At the HSE06 on r2SCAN geometries level, a Ga atom (bonded to 4 O; to 5 O without the defect; 2.46 Å from the defect) at an O vacancy (charge +2; the missing O was bonded to 1 In, 2 Ga and 1 Zn; nearest metals In at 2.4 Å, Ga at 2.5 Å, Zn at 2.5 Å, Ga at 2.7 Å and Ga at 3.3 Å) in underdense amorphous InGaZnO4 of density 5.53 g/cm³ (remark: such values missed their lab check; a learned potential made the glass) shows a ⁷¹Ga quadrupole coupling C_Q (eQV_zz/h) of 9.9 MHz.